Calculated properties

* 3C-SiC (space group F-43m), Al on Si's site next to a vacancy of Si: hybrid DFT (HSE06) (remark: Al_Si–v_Si can rearrange into a lower defect; v_Si can rearrange into a lower defect) binding energy of the complex (positive means attraction) for (Al_Si-V_Si)^{-2} formed from Al_Si^{-1} + V_Si^{-1} -0.52 eV